Simulation summary

DFT-PBEsol run on Co6TiSiGe5 (P6mm), +1.5% uniaxial strain along [0001] finished: atomic volume = 12.4 Å3/atom
DFT-PBEsol run on Co2Ni3Si10 (I4/mmm), -4.5% biaxial strain in the (001) plane finished: electronic density of states near the Fermi level (within about 0.4 eV) = 0.216 states/eV per atom, strain energy = 39.59 meV per atom, direction-averaged in-plane stress σip (positive for tension) = -11.36 GPa
MACE-MPA-0 (machine-learned potential) run on Ni4GeSi3 (No. 146), under biaxial strain of +3% in the (0001) plane finished: atomic volume = 12.0 Å3/atom
DFT-PBEsol run on In2PAs (No. 115) finished: ρ = 5.202 g/cm³, average nearest-neighbor distance ⟨dNN⟩ = 2.584 Å, lattice constant a = 4.232 Å, unit cell dimension c = 11.96 Å, In-site bond length averaged over the 4 nearest neighbours = 2.591 Å
DFT-HSE06 run on Hf2SnSe6 (No. 164) finished: theoretical bandgap = 0.96 eV
PET-OMat-S (machine-learned potential) run on FeSi-type RuSi (No. 198), uniaxially strained by +1.5% along [111] (remark: without LO-TO splitting) finished: highest phonon wavenumber at q = 0 (without LO–TO splitting) = 431 cm-1
WC run on γ′-Fe4C (No. 221), ferromagnetic order finished: total magnetic moment per atom = 1.62 μ_B/atom
PBE+U run on Ba2CoB6O12 (No. 148) finished: total magnetic moment per atom = 0.14 μ_B/atom
DFT (LDA) run on ErPtCu4 (No. 216) finished: E_form = -0.35 eV/atom
DFT-PBE run on rock-salt SnSb (Fm-3m), -2% uniaxial strain along [111] finished: lattice constant a = 6.174 Å, ρ = 6.790 g/cm³, average nearest-neighbor distance ⟨dNN⟩ = 3.087 Å, d_min(Sn–first shell) = 3.087 Å, largest Sn–ligand distance in the first coordination shell = 3.087 Å [expt.: unstrained SnSb (B1, Fm-3m): density = 6.94 g/cm³; unstrained SnSb (cubic B1, Fm-3m): a = 6.142 Å]
WC run on RuNbN (No. 156) finished: theoretical bandgap = 0.00 eV
rVV10 run on InScAl2N4 (No. 111) finished: atomic volume = 13.0 Å3/atom
SevenNet-l3i5 (machine-learned potential) run on InLi3S2 (No. 67) finished: atomic volume = 26.1 Å3/atom
optB86b-vdW run on ZrVSiGe (Pmm2) (remark: doubtful: it includes the strain energy of another functional's geometry) finished: E_form = -0.40 eV/atom
DFT-PBE run on MnFePtNi9 (No. 99), under biaxial strain of -0.8% in the (110) plane finished: theoretical bandgap = 0.00 eV
DFT-r2SCAN run on Ni3Co3Sn2 (No. 25) finished: total magnetic moment per atom = 0.61 μ_B/atom